First-principles data

inverse spinel Mg2O4Ti in No. 74
functional: DD-RSH-CAM
calculated energy band gap: 6.11 eV